[r2SCAN] CaH4P2O8 [P-1]: modulus of rigidity (G) = 29 GPa, elastic modulus (E) = 73 GPa
[a learned potential, on a structure that the potential relaxed and DFT didn't] Sr7CuPd8F48 [P1]: volume of the MLFF-optimized structure without DFT optimization = 13.99 Å3/atom, energy of formation ΔE_f from a machine-learned interatomic potential at the geometry optimized with that potential rather than DFT = -2.291 eV atom⁻¹, MLP-predicted formation energy with respect to competing phases for a structure relaxed by the MLP only, without DFT = 31 meV atom⁻¹